Computed values

Calculations on an As dangling bond (backed by one Al, one Ga and one In) with added H near the interface of Al2O3 on As-terminated In0.5Ga0.5As(001) (0.8 Å into the In0.5Ga0.5As from interface 2, the lower As-terminated (001) face of In0.5Ga0.5As against Al2O3) with DFT-HSE06 (remark: one site in one model; a lower structure may be missing; not checked against measurements) yield a binding energy (positive if bound) relative to interstitial H 9.1 Å into the In0.5Ga0.5As (Fermi level at the CBM of In0.5Ga0.5As) of 1.28 eV.
Calculations on gaseous MoCl3(NCMe)⁻ (quintet, anion of: (acetonitrile)trichloromolybdenum) with ωB97X-D3(BJ) yield a shortest Mo-Cl distance (center to ligand) of 2.392 Å, a longest Mo-Cl distance (center to ligand) of 2.440 Å, a Mo-N distance of 2.154 Å, a smallest Cl-Mo-Cl angle of 95 degrees, a largest Cl-Mo-Cl angle of 169 degrees and a smallest Cl-Mo-N angle of 84 degrees.
With detailed balance with unit sticking on optB88-vdW//rev-vdW-DF2, we obtain for CH3C(CH2)CH3/γ-TiAl(110) (Al-terminated) (remark: the same calculation in rev-vdW-DF2 missed its lab check on binding energies) a log10 of the desorption rate constant in s⁻¹ (200 °C) of 10.3, a log10 of the desorption rate constant in s⁻¹ (300 °C) of 11.2 and a log10 of the desorption rate constant in s⁻¹ (400 °C) of 11.8.
With DFT-r2SCAN, we obtain for a twofold-coordinated N with a dangling bond (bonded to two Si) near the Si4O5N2/Si(001) interface (3.7 Å into the amorphous Si4O5N2 from interface 2, total charge 0, reaction: N• + H2 → N-H + H) (remark: one path at one site in one model; not checked against measurements) a reverse barrier of 0.65 eV.